r2SCAN predicts that Ga1 O6 V2 (space group C2/m) has a formation energy of -2.36 eV/atom.
r2SCAN gives Pb5 Si1 Sn2 (space group Pmm2) an atomic volume of 37.2 A^3/atom.
r2SCAN gives Li2 Nb1 Te4 V1 (space group P-6m2) an atomic volume of 22.4 A^3/atom.
HSE06 gives rocksalt lead selenide (space group Fm-3m) (at 2 GPa) a calculated lowest direct bandgap of 0.671 eV. As measured, PbSe (rocksalt, Fm-3m) at ambient pressure has a smallest direct gap of 0.29 eV (300 K).
r2SCAN gives Gd2 Ge1 Ni8 Sn1 (space group Immm) a formation energy of -0.39 eV/atom.
r2SCAN predicts that Ag1 As2 K5 (space group R-3m) (on the lattice of Rb5AgAs2) has an elastic stiffness coefficient c33 of 34.24 GPa, an elastic stiffness coefficient c44 of 2.49 GPa, a Poisson's ratio from the Hill-averaged bulk and shear moduli of 0.307, a longitudinal sound velocity v_l (polycrystalline) of 2.628 km/s, a speed of sound (shear waves, polycrystal) of 1.387 km/s and a Debye characteristic temperature from elastic data of 139.4 K.
PBEsol predicts that Ca2 Fe1 Hf1 O6 (space group Fm-3m) (remark: without LO-TO splitting) has a maximum zone-center phonon frequency (no LO-TO splitting) of 887 cm^-1.
CHGNet 0.3.0 (machine-learned potential) gives Ba1 Fe1 O6 Sc2 (space group R-3) an elastic stiffness coefficient c44 of 21.15 GPa, a Poisson's ratio from the Hill-averaged bulk and shear moduli of 0.313, a longitudinal sound velocity v_l (polycrystalline) of 5.616 km/s, a speed of sound (shear waves, polycrystal) of 2.931 km/s and a Debye characteristic temperature from elastic data of 402.1 K.
r2SCAN predicts that Al1 C2 Ru1 Zr4 (space group P-6m2) has a formation energy of -0.68 eV/atom.
r2SCAN predicts that Co8 Fe1 (space group I4/mmm) (+1.6% uniaxial strain along [100], other dimensions held) has a magnetization M of 1.90 μB per atom.
optPBE-vdW gives Al1 Pt1 V1 (space group P63/mmc) (spins alternating (0001) planes) a density of electronic states g(E) within roughly 0.4 eV on either side of the Fermi level of 0.866 states/eV per atom and an energy relative to the solution obtained from ferromagnetic initial spins of -92.66 meV per V atom.
M06-SX predicts that Rb2LiAsF6 (space group Fm-3m) (-1.2% uniaxial strain along [001]) has a calculated lowest direct bandgap of 6.915 eV.
HSE12s predicts that Co3 Mo2 Si1 (space group P63/mmc) (on the lattice of Mn2Co3Si) has a density of electronic states g(E) within roughly 0.4 eV on either side of the Fermi level of 0.504 states/eV per atom.
PBEsol+DMFT predicts that iron monosilicide (space group Pm-3m) (+0.5% biaxial strain in the (111) plane) has a highest long-lived on-site d-electron moment in the paramagnetic (PM) phase of 0.100 Bohr magnetons, a largest instantaneous d-shell magnetic moment of 1.554 Bohr magnetons and a mass enhancement m*/m of 1.291.
HSE06 predicts that Ga2 Nb1 V2 (space group P4/mbm) (-0.8% uniaxial strain along [110]) has a density of electronic states g(E) within roughly 0.2 eV on either side of the Fermi level of 0.353 states/eV per atom, an E_strain of 0.749 meV/atom and a uniaxial stress (+ tensile, − compressive) of -2.006 GPa.
r2SCAN gives Al1 N7 Sc6 (space group I4/mmm) a formation energy of -2.05 eV/atom.